Within PBEsol ΔSCF on r2SCAN+rVV10 geometries, a surface Mo atom (bonded to H and 10 Mo, and to C of the adsorbate; level with the adsorbate-free surface's top heavy atom) beside reacted Hf(MeCp)2Me(OMe) (rearranged) on pristine molybdenum (110) substrate (surface coverage 0.65 nm⁻²) (remark: its lab check passed, but had no case like this; other products may be lower) is found to have a core-level Mo 3d5/2 binding energy (from the Fermi level, calibrated to one measured line) of 227.72 eV and a core-level Mo 3d5/2 binding-energy shift (relative to the substrate's own line) of -0.17 eV.